DFT results

compound  space group  method  ρλ figure of merit along the worst transport axis [×10⁻¹⁶ Ω m²]
Zr3Ga5  No. 63  r²SCAN  26.0
NiIrSb  No. 129  r²SCAN  42.7
LaRh3P  I4mm  r²SCAN  20.6
MgCuBi  No. 186  r²SCAN  37.7